According to r2SCAN+rVV10, Ir_1 on Pt(111) has a shortest distance to an Pt atom at the most stable adsorption site of 2.43 Å, a vertical adatom height in the most favourable adsorption site, referenced to the clean surface's outermost atom of 1.67 Å, a net Bader charge at the lowest-energy adsorption site of 0.13 e, a magnitude of the adatom's Hirshfeld magnetic moment (spin only) at the lowest-energy site of 1.36 Bohr magnetons and a hcp−fcc hollow-site energy difference of 0.235 eV.